Simulation summary

the gas-phase dissociation SiMe2Br2⁻ → SiMeBr2 + CH3⁻ by ωB97M-V//ωB97X-D3(BJ) (remark: not checked against measurements) => dissociation energy (T = 0 K) 4.15 eV